Calculated properties

With r2SCAN molecular dynamics, we obtain for one impact of a neutral 5 eV H atom on clean TiN(100) (incident along the normal, aimed at a point 0.1 Å from the highest Ti atom, on a line that passes 0.10 Å from Ti 0.2 Å below the top and 0.10 Å from N 2.2 Å below the top, slab at 0 K) (remark: not checked against measurements; one trajectory, not a mean; leaves out the loss to the electrons, which may be larger) a N_broken (slab bonds, final) of 0.00.
With r2SCAN molecular dynamics, we obtain for one impact of a neutral 75 eV Ar atom on F-terminated Si(100)-(2×1) (one F per dimer atom) (incident normally, aim point 0.1 Å from the uppermost atom, F, path passing F 1.5 Å above the top at 0.11 Å and Si at the top at 0.60 Å, slab at 0 K) (remark: not checked against measurements; an atom ended towards the impact's periodic image; the slab is thin for this impact; not converged with the k-mesh; one trajectory, not a mean) a number of ruptured slab bonds left unhealed between the remaining atoms after relaxation of 21 and a count of newly formed bonds among the remaining slab atoms after relaxation of 20.
Calculations on one impact of a neutral 25 eV Ar atom on (2×1) O overlayer of 0.5 ML coverage on Mo(110), O in threefold hollows (incident normally, aim point 0.1 Å from the uppermost atom, O, path passing O 1.1 Å above the top at 0.10 Å and Mo at the top at 1.65 Å, slab at 0 K) with r2SCAN molecular dynamics (remark: not checked against measurements; one trajectory, not a mean) yield a number of ruptured slab bonds left unhealed between the remaining atoms after relaxation of 3 and a count of newly formed bonds among the remaining slab atoms after relaxation of 3.